Calculated properties

1. hydroxylated anatase TiO2(001), with 4.7 terminal OH per nm², Cl atom (in Cl2Ti; bonded to Ti; accepting an H bond from O; one of 2 alike) of the adsorbed product of the step O-H* + O-TiCl3* → (O)2TiCl2* + HCl (earlier: TiCl4 binds at O-H and loses Cl as HCl), coverage 0.78 per nm²: r2SCAN+rVV10 (remark: the real surface's full reconstruction is left out; the product may have lower forms) d_Cl-Ti 2.22 Å, r(H···A) as hydrogen-bond acceptor from O–H 2.50 Å, perpendicular height above the outermost heavy atom of the adsorbate-free substrate 2.4 Å